gaseous Zn(C2H5)2, 10 Pa partial pressure, N2 buffer gas at 100 Pa by unimolecular rate theory on PBE0-D3(BJ) (remark: the same calculation in ωB97M-V missed its lab check on main-group rates; faster routes may be missing) -> log10 of the total first-order rate constant for one-step unimolecular decomposition, in s⁻¹, at 100 °C -13.6, log10 of the total first-order rate constant for one-step unimolecular decomposition, in s⁻¹, at 200 °C -8.0, log10 of the total first-order rate constant for one-step unimolecular decomposition, in s⁻¹, at 300 °C -4.0, log10 of the total first-order rate constant for one-step unimolecular decomposition, in s⁻¹, at 400 °C -0.7, T at which k_uni,tot = 0.01 s⁻¹ (one-step decomposition) 360 °C
tetragonal (P42/nmc) Hf0.5Zr0.5O2 with Al on 6.25% of the cation sites and Cl on 3.12% of the anion sites, stress-free, one quasi-random Hf15Zr15Al2O62Cl2 cell by HSE06 hybrid DFT (remark: not checked against measurements; the tetragonal cell is distorted, and is tetragonal only on average) -> min(apc, bpc, cpc) 5.095 angstrom, bpc (apc ≤ bpc ≤ cpc) 5.095 angstrom, maximum pseudocubic lattice parameter 5.266 angstrom
amorphous In-Zn mixed oxide with a molar In-to-Zn ratio of 1:2, Zn atom (neighbours O at 1.95, 1.99 and 2.07 Å; H at 1.62 Å; nearest metal Zn at 2.95 Å; 1.62 Å from the defect) at an O vacancy holding two H (charge 0; as two H on metals; the missing O was bonded to 2 In and 2 Zn; nearest metals Zn at 1.9 Å, In at 2.4 Å, Zn at 2.6 Å, In at 2.8 Å and Zn at 3.0 Å) by HSE06 ΔSCF on r²SCAN geometries (remark: not checked against measurements; a learned potential made the glass) -> ΔEB(Zn 2p) with respect to the pristine-film Zn average 0.16 eV
InN(000-1)-(2×2)-In_ad, clean surface, reaction SiH4(g) → SiH3* + H* (dissociative adsorption; SiH3 goes to the N rest atom and H to the In adatom) at an adatom and the nearest rest atom (bare In and bare N), 1.30 nm² supercell by r²SCAN+rVV10 (remark: this method missed its lab check on barriers) -> activation energy with respect to the adsorbed reactant 0.00 eV, TS energy vs. separated reactants -0.77 eV, activation energy of the reverse reaction 2.50 eV, ΔE‡_overall, largest rise from any state to a subsequent one 0.00 eV
dried amorphous SiO2 surface with strained, exposed Si and a free OH density of 1.4 nm⁻², C atom (bonded to O and Co; one of 2 alike) of intact adsorbed CoCp(CO)2, surface concentration Γ = 0.69 nm⁻² by r²SCAN ΔSCF on r²SCAN+rVV10 geometries (remark: its lab check passed, but had no case like this; one small patch, and a learned potential made the glass; the surface is metastable, as it has a lower form; at best metastable, as a reacted form is lower; less sure, as electrons probably drifted into a level that the hole pulls down) -> C 1s core-level binding energy (CLBE, from the surface's pre-adsorption vacuum level, aligned to one measured peak) 293.99 eV
single tungsten adatom on tungsten (110) with iridium on a quarter of the top-layer lattice sites by transition-state theory on r²SCAN+rVV10 (remark: not checked against measurements; the added element's arrangement is assumed; the prefactor is assumed, and may be tenfold off) -> exchange rate per path with a surface atom at 25 °C 6.7e-22 s⁻¹, exchange rate per path with a surface atom at 100 °C 3.8e-15 s⁻¹, exchange rate per path with a surface atom at 250 °C 1.9e-07 s⁻¹, exchange rate per path with a surface atom at 400 °C 0.0035 s⁻¹
oxygen-deficient Al-doped rutile TiO2 (2 Ti-site Al and 1 O vacancy in 8 f.u.), film orientation: (101), strain: 50% of that for lattice match to RuO2, configuration: lowest-energy found, space group: P1, axes: ideal rutile by DFT-LDA (remark: not checked against measurements; the film keeps a shear from its dopants' order) -> a-axis length 4.520 angstrom, b lattice parameter 4.468 angstrom, c-axis lattice constant 2.931 angstrom
dissociation of adsorbed CH3CH2I into adsorbed C2H5 and I on Cu(111) by RPBE//rev-vdW-DF2 (remark: not checked against measurements) -> surface reaction energy ΔE, each adsorbate in its own cell -0.43 eV
silicon (100) surface in the 2×1 reconstruction with one fluorine atom bonded to each dimer atom, C atom (in C2H8NSi; bonded to 3 H and N; one of 2 alike) of reacted SiH3(NMe2) (split into C2H8FNSi (with F from the slab, with no bond to the surface) and H (on Si)), surface concentration Γ = 0.85 nm⁻² by r²SCAN ΔSCF on r²SCAN+rVV10 geometries (remark: its lab check passed, but had no case like this; other products may be lower) -> C 1s core-level binding energy (CLBE, from the surface's pre-adsorption vacuum level, aligned to one measured peak) 291.41 eV
elementary step CH2C* → CH2* + C* on CoSi2(110) with mixed Co/Si termination by harmonic transition-state theory on optB88-vdW//rev-vdW-DF2 (remark: the same calculation in rev-vdW-DF2 missed its lab check on barriers) -> log10 of the forward rate constant in s⁻¹ at 200 °C -3.0, log10 of the forward rate constant in s⁻¹ at 300 °C -0.2, log10 of the forward rate constant in s⁻¹ at 400 °C 1.8, log10 kb (s⁻¹ per site, unit coverages) at 300 °C 1.5
hafnium nitride (space group Fm-3m, cubic), Pd impurity, chemical potentials bounded by the elemental phases or spontaneous vacancy formation, competing compounds not considered by PBEsol on r²SCAN geometries (remark: the same calculation in r2SCAN missed its lab check) -> equilibrium activation energy Q for diffusion via Hf vacancies in the Hf-rich limit, measured from its lowest-energy site 5.65 eV, activation energy for N-vacancy-mediated diffusion at equilibrium under Hf-rich conditions, referenced to the most stable site 3.35 eV, activation energy for Hf-vacancy-mediated diffusion at equilibrium under N-rich conditions, referenced to the most stable site 3.04 eV, equilibrium activation energy Q for diffusion via N vacancies in the N-rich limit, measured from its lowest-energy site 8.32 eV
α-GeSe (space group Pnma), interstitial Cr by r²SCAN+rVV10 with HSE06 band edges (remark: a lower state may be missing; a charge may not be stable; a further charge may be stable) -> upper limit of the stable charge-state range 3 e
Ge(111) with a monolayer of H (one on each outermost Ge atom), etch step (*Ge)SiHCl2 + H2O(g) → *GeH + SiHCl2(OH)(g) (H2O breaking the last Si-Ge back bond), cell area 1.25 nm² by HSE06-D3(BJ)//r²SCAN+rVV10 (remark: not checked against measurements) -> initial-state adsorption energy Ead (negative for binding) -0.19 eV, ΣE(isolated products) − ΣE(isolated reactants) -0.29 eV, reaction energy from separated reactants to adsorbed products -0.61 eV, desorption energy of the gas-phase product 0.33 eV
monoclinic zirconia (space group P21/c, monoclinic), Ge_{Zr}–F_{i} center, charge 0, spin 1/2, about C1 symmetry, nucleus: Zr with 8 O at 2.05 to 2.38 Å, 2.23 Å from the atom with the most spin by PBEsol on HSE06 geometries (remark: a lower, rearranged state exists; the isotropic part is numerically unsure by about 3 MHz; the isotropic part lacks core polarization) -> isotropic component of the ⁹¹Zr hyperfine tensor 10.5 MHz
clean Nb(110) single-crystal surface, ordered monolayer of the thiol C12H26S (R-SH → RS* + ½ H2, R = dodecyl), grafting density 4.34 molecules/nm², 1 per simulation cell by r²SCAN+rVV10 on rev-vdW-DF2 geometries (remark: not checked against measurements) -> grafting energy per molecule from the vapour onto the ungrafted surface (favourable when negative) -3.93 eV, substrate work function before coating 4.67 eV
initially bare α-Al2O3(1-102), after replacing 0.8 O per nm² by 2 Cl each, 1.22 nm² cell by r²SCAN+rVV10 -> vacuum level offset between the modified and unmodified surfaces (modified minus unmodified), referenced to the bulk-like region of the slab 0.84 eV
Al2O3 on cation-terminated In0.5Ga0.5As(001), Al atom (bonded to 5 O at 1.83 to 1.95 Å and 1 F at 2.10 Å; bonded to the added F; 2.3 Å into the amorphous Al2O3 from the interface) at a Ga dangling bond (backed by two As and one O) with added F (charge 0; at the interface) in a stack by r²SCAN ΔSCF on HSE06 geometries (remark: atoms' shifts narrowly missed their lab check; one small model of the interface; the alloy is an ordered stand-in; the frozen core made Al's shifts 12% off in test molecules) -> EB(Al 2p, with defect) − EB(Al 2p, same atom without defect) 0.03 eV
amorphous In-Ga-Zn oxide (In:Ga:Zn = 1:3:6), Zn atom (bonded to 3 O; 2.49 Å from the defect) at interstitial H (charge -1; as a hydroxyl; nearest metals Zn at 2.3 Å, Zn at 2.5 Å, Ga at 2.6 Å, Ga at 2.6 Å and Zn at 2.7 Å) by r2SCAN meta-GGA (remark: such values missed their lab check; a learned potential made the glass; it may ionize in a larger cell; metals trap two of the electrons, and in HSE06 such forms are almost never as stable as charge +1) -> C_Q (e²qQ/h) of ⁶⁷Zn -29.9 MHz, quadrupolar asymmetry parameter ηQ 0.31
amorphous Si2N2O terminated with 1.7 NH2, 3.4 OH and 3.4 NH groups per nm², etch step (*NH)(*O)Si(OH)2 + H2O(g) + H2O(g) → (*NH)Si(OH)3 + *OH + H2O(g) (H2O breaking the Si-O back bond, with a second H2O as the proton's relay; once the site has reacted with 1 H2O), Si site with initial Si-O bond lengths of 1.62, 1.63 and 1.66 Å and Si-N of 1.71 Å, cleavage of the 1.66 Å bond, 1.18 nm² surface cell by r²SCAN+rVV10 (remark: its edge-sharing tetrahedra may be unusually reactive; one patch of a glass that a learned potential made; one site of one small amorphous model; the surface is metastable, as it has a lower form) -> slab HOMO energy vs. vacuum after reaction, with any gas-phase product removed -5.29 eV, lowest unoccupied orbital energy ε_LUMO of the slab relative to E_vac (post-step, any volatile product removed) -0.89 eV, Δμ per cell along the outward normal (final minus initial surface, any gaseous product removed) 0.02 e Å
beta-Si3N4 (space group P63/m), Si on N's site next to Si on N's site, charge +1, spin 1/2, on the N site with 3 Si at a mean 1.73 Å and the N site with 3 Si at a mean 1.73 Å, about C3 symmetry, nucleus: N with 3 Si at 1.71 to 1.72 Å, 3.14 Å from the atom with the most spin, mean of 3 alike by DD-PBE0 on HSE06 geometries (remark: this charge is never the stable one) -> ¹⁴N isotropic hyperfine coupling constant -0.88 MHz, dipolar hyperfine coupling T of ¹⁴N (A∥ = A_iso + 2T) 0.22 MHz, CQ(¹⁴N) -1.88 MHz, Voronoi atomic spin population ρ 0.000 electrons
amorphous In-Ga mixed oxide with a molar In-to-Ga ratio of 1:2, O atom (neighbours Ga at 1.84 Å (which has 4 O), Ga at 1.91 Å (5 O), Ga at 1.93 Å (3 O); 2.57 Å from the defect) at an O vacancy with one H 2.4 Å away (charge 0; as H on metal; the missing O was bonded to 2 In and 1 Ga; the metals nearest to the vacant site are Ga at 1.7 Å, In at 2.0 Å, In at 2.6 Å, In at 3.1 Å and Ga at 3.5 Å) by LAK on r²SCAN geometries (remark: not checked against measurements; a learned potential made the glass; this form is never the stable one in HSE06) -> A_iso(¹⁷O) -63.2 MHz, ¹⁷O hyperfine principal value (smallest in magnitude) -53.4 MHz, intermediate-magnitude ¹⁷O A-tensor principal component -53.6 MHz, ¹⁷O hyperfine principal value (largest in magnitude) -82.6 MHz
SiO2/Si(001), O atom (bonded to 2 Si at 1.64 to 1.65 Å with an angle of 136°; 3.5 Å from the defect's centre; 0.2 Å into the amorphous SiO2 from the interface) at a Si dangling bond (backed by three Si, a centre of the Pb family) (charge -1; 0.8 Å into the Si from the interface) in a stack by r²SCAN ΔSCF on HSE06 geometries (remark: atoms' shifts narrowly missed their lab check; one small model of the interface) -> EB(O 1s, with defect) − EB(O 1s, same atom without defect) -0.74 eV
gaseous TiCl2(NH3), name: amminedichlorotitanium by binary-encounter-Bethe (BEB) theory on G0W0 levels//ωB97X-D3(BJ) (remark: not checked against measurements) -> peak total electron-impact ionisation cross-section 14.8 Å², incident electron energy at maximum ionization cross section 69 eV
Si–N bond cleavage in the silicon nitride cluster model Si(NH2)F2-N(SiH3)2 by HF with HCl in aqueous solution, microsolvated by 3 additional H2O, c(preassociated etchant) = 1 mol/L, associative path by ωB97M-V/SMD//B3LYP-D4 (remark: this method missed its lab check) -> G(INT4, adduct) − G(separated reactants) at 25 °C -77.6 kJ mol⁻¹, ΔGPC relative to isolated reactants (T = 25 °C) -86.5 kJ mol⁻¹
amorphous Ga-Zn mixed oxide with a molar Ga-to-Zn ratio of 2:1, O atom (bonded to 2 Ga and 1 Zn; 3.47 Å from the defect) at an O vacancy holding one H (charge +1; as H on metal; the missing O was bonded to 2 Ga and 2 Zn; nearest metals Zn at 1.9 Å, Ga at 1.9 Å, Zn at 2.4 Å, Ga at 2.4 Å and Zn at 3.4 Å) by r2SCAN meta-GGA (remark: not checked against measurements; a learned potential made the glass; without the cell's charged background, about 0.2 eV higher per unit of positive charge; with the core hole its sign may differ) -> O 1s BE shift (initial state only) vs. mean O BE of the defect-free film 0.30 eV, initial-state oxygen 1s core-electron binding energy minus that of the same atom without the defect 0.00 eV
the reaction Al(CH3)3* → Al(CH3)2* + CH3* on Al/Rh-terminated RhAl(110) precovered with 3.0 PF3 per nm², 1.01 nm² cell by rev-vdW-DF2 (remark: this method missed its lab check on clean surfaces' barriers; a bond is so stretched that an adsorbate may be little more than its pieces; an adsorbed state may be short-lived) -> forward activation barrier from the adsorbed reactant 0.06 eV
monoclinic P21/c Hf0.5Zr0.5O2 co-doped with Ga (9.38%) and P (9.38%) on the cation sublattice, zero external stress, random alloy modelled by one Hf13Zr13Ga3P3O64 SQS by r2SCAN meta-GGA (remark: not checked against measurements) -> average high-frequency dielectric constant ε∞ 4.42
W-site Pd in amorphous W4N, arithmetic mean over sites by r2SCAN meta-GGA (remark: a learned potential made the glass) -> Bader charge on the Pd atom -0.76 e, VB(Pd) 16.8 Å³, magnetic moment of Pd 0 Bohr magnetons, nearest-neighbor distance of Pd 2.47 angstrom
hafnon (hafnium silicate), B_{Si}–B_{Si} center, charge -1, spin 1/2, about C1 symmetry, nucleus: O with 1 B at 1.50 Å and 2 Hf at 2.08 to 2.22 Å, 2.86 Å from the atom with the most spin by DD-PBE0 on HSE06 geometries (remark: this charge is never the stable one) -> ¹⁷O A_iso -4.32 MHz, ¹⁷O anisotropic hfi parameter (A∥ − a)/2 -4.63 MHz, e²qQ/h for ¹⁷O -3.67 MHz, Voronoi atomic spin population ρ 0.024 electrons
w-aluminum nitride, Sc_{Al}–Ti_{Al} center, charge 0, spin 1/2, about Cs symmetry, nucleus: Sc with 4 N at 2.03 to 2.09 Å, part of the defect, 3.12 Å from the atom with the most spin by r²SCAN on HSE06 geometries (remark: not checked against measurements) -> nuclear quadrupole coupling constant of ⁴⁵Sc -11.4 MHz
reaction Pt(acac)2(g) + 23 O3(g) → Pt(s) + 10 CO2(g) + 23 O2(g) + 7 H2O(g), acac: acetylacetonate by rev-vdW-DF2 (remark: this method missed its lab check, putting depositions too far uphill) -> electronic contribution to the reaction energy -78.39 eV, Gibbs free energy of reaction at 200 °C and 1 bar partial pressure of each gas -89.14 eV, Gibbs free energy of reaction at 300 °C and 1 bar partial pressure of each gas -91.44 eV, Gibbs free energy of reaction at 400 °C and 1 bar partial pressure of each gas -93.68 eV
bare zinc-blende ZnS(110), Cl atom (bonded to Hf; one of 2 alike) of intact adsorbed HfCl4, surface concentration Γ = 0.82 nm⁻² by r²SCAN+rVV10 -> Cl-Hf bond distance 2.31 angstrom, perpendicular height above the outermost heavy atom of the adsorbate-free substrate 3.5 angstrom